Calculated properties

Crystal; Symmetry; Case; Functional; Result; measured
trigonal Tl2WF6; P-3m1; -; DFT (r2SCAN); heat of formation -2.26 eV per atom; -
orthorhombic Fe5Ni6Al; Immm; under uniaxial strain of +0.75% in the [001] direction; DFT (PBEsol); "electronic DOS in a window of about ±0.4 eV centered on the Fermi energy 0.796 states/eV per atom; spin polarisation near the Fermi level -33.99 %; largest on-site spin moment 2.663 Bohr magnetons; strain energy per atom 0.226 meV atom⁻¹; σ (uniaxial, tension positive) 0.980 GPa"; -
Nb12MoW3; I4/mmm; -1% biaxial strain in the (001) plane; DFT (r2SCAN); "a-axis lattice constant 9.137 Å; lattice constant c 6.570 Å; density 10.67 g/cm^3; average nearest-neighbor distance 2.810 Å; shortest Mo–X distance (X in the first shell) 2.809 Å; longest Mo–neighbour distance in the first coordination sphere 2.809 Å"; -
monoclinic CuNiO2; C2/c; -; DFT (PBEsol); total magnetic moment per atom 0.23 Bohr magnetons per atom; -
In2CoNiBi2; R3m; -; BEEF-vdW; heat of formation 0.09 eV per atom; -
orthorhombic AuCuPdSn; Ama2; -; DFT (r2SCAN); heat of formation -0.18 eV per atom; -
tetragonal PbMgS2; I-42d; -; DFT (r2SCAN); directionally averaged hole effective mass (harmonic mean) 0.768 m0; -
tetragonal La4Pb2O; I4/mmm; -; DFT (PBEsol); mean atomic volume 29.1 Å3/atom; -
monoclinic BaSrRu2Rh4In8; P2/m; -; HISS+SOC; calculated E_gap 0.00 eV; -
cubic Fe; Fm-3m; -; MACE-MPA-0 (machine-learned potential); K0 64 GPa; Fe (Im-3m): bulk modulus = 170 GPa (293 K)
orthorhombic Rb2PbTe2; Ibam; -; DFT (r2SCAN); calculated E_gap 1.75 eV; -
tetragonal Sc2FeIr; P4/mmm; -; PBEsol+DMFT; "largest persistent d-electron local moment in the paramagnet 0.848 Bohr magnetons; maximum equal-time d-shell moment 1.874 Bohr magnetons; quasiparticle mass enhancement 1.748"; -